Simulation summary

With LAK on r2SCAN geometries, we obtain for a Ga atom (bonded to 5 O at 1.82 to 2.28 Å) in non-crystalline InGaZnO4 (defect-free, quenched sample 2) (remark: such values missed their lab check; a learned potential made the glass) a ⁷¹Ga NMR quadrupolar coupling parameter C_Q of 23.3 MHz.